Simulation summary

| crystal | space group | functional | mean distance from Mn to its 8 nearest neighbours [Å] |
|---|---|---|---|
| orthorhombic CrMn₂Mo₃V₆ | Cmmm, no. 65 | GGA-PBEsol | 2.516 |